Computed values

crystal, space group, method, result, experimental value
CaUF6, Pmma, HSE06, calculated minimum direct band gap 3.49 eV, -
Cs4CdP2, R-3m, HSE06, calculated minimum direct band gap 1.62 eV, -
ScZnAsS, P63mc, r2SCAN, calculated minimum direct band gap 1.34 eV, -
RbLuW2O8, Pbcn, HSE06, calculated minimum direct band gap 5.89 eV; calculated Eg (with SOC) 5.86 eV; theoretical density 6.38 g/cm^3, -
CsMn2CuAs2, P4/nmm, r2SCAN+rVV10, calculated minimum direct band gap 0.19 eV, -
K2LaNbO5, P4/nmm, r2SCAN, calculated minimum direct band gap 4.08 eV, -
K5ZnAs2Br, P3m1, HSE06, calculated minimum direct band gap 1.53 eV, -
Na3AgO, Pm-3m, HSE06, calculated minimum direct band gap 1.17 eV, -
LiBF4, Cmcm, PBE0, calculated minimum direct band gap 11.87 eV; theoretical density 2.43 g/cm^3, LiBF4 (P3121): density 1.967 g/cm³
BeTe, F-43m, HSE06, calculated minimum direct band gap 4.47 eV; theoretical density 5.07 g/cm^3; ΔE vs. competing phases -500 meV atom⁻¹, "smallest direct gap 4.2 eV, density 5.09 g/cm³ (zincblende, calculated (X-ray) density)"
Sr2Bi2Sn3I10, R3m, HSE06, calculated minimum direct band gap 0.42 eV, -
Sr4Mn2O7, C2/m, r2SCAN, calculated minimum direct band gap 1.71 eV, -
ThTiGeO6, P312, HSE06, calculated minimum direct band gap 4.91 eV; theoretical density 6.80 g/cm^3; ΔE vs. competing phases 52 meV atom⁻¹, -
Cs2ZnSiO4, Cm, HSE06, calculated minimum direct band gap 5.77 eV, -
Ca2VBr2Cl4, C2/m, PBE, calculated minimum direct band gap 1.66 eV, -
KCuF4, Immm, r2SCAN, calculated minimum direct band gap 1.65 eV, -
Li2PdTe2, P-3m1, r2SCAN+rVV10, calculated minimum direct band gap 0.35 eV, -
La6MgZr6F44, F-43m, PBE0, calculated minimum direct band gap 9.29 eV; theoretical density 3.29 g/cm^3; ΔE vs. competing phases 45 meV atom⁻¹, -
CuNbI6, Amm2, HSE06, calculated minimum direct band gap 0.56 eV, -
Ca(IO3)2, P-3, HSE06, calculated minimum direct band gap 5.59 eV, -
RbReO4, I41/a, HSE06, calculated minimum direct band gap 5.80 eV, -
La3GdO4Cl4, Pmm2, r2SCAN, calculated minimum direct band gap 4.54 eV, -
MnFeVO5, C2/c, r2SCAN+U, calculated minimum direct band gap 1.42 eV, -
Ga2HfCl6, P-31m, HSE06, calculated minimum direct band gap 3.82 eV, -
wolframite-type GaTaO4, P2/c, HSE06, calculated minimum direct band gap 5.40 eV, -
Cu2Mg2Se2S, R3m, HSEsol, calculated minimum direct band gap 1.72 eV; theoretical density 4.59 g/cm^3; ΔE vs. competing phases 70 meV atom⁻¹, -
Cs2AgAuO2, Imm2, HSE06, calculated minimum direct band gap 2.62 eV, -
N2S3O, Cc, HSE06, calculated minimum direct band gap 3.17 eV, -
Sr2Bi2Fe4O11, Amm2, r2SCAN, calculated minimum direct band gap 1.88 eV, -
Lu2HgF8, C2/m, HSE06, calculated minimum direct band gap 5.36 eV; calculated Eg (with SOC) 5.08 eV; theoretical density 8.40 g/cm^3; ΔE vs. competing phases 56 meV atom⁻¹, -
IrVO4, Cmcm, HSE06, calculated minimum direct band gap 1.95 eV, -
Cs2CuBi, Cmcm, HSE06, calculated minimum direct band gap 1.35 eV, -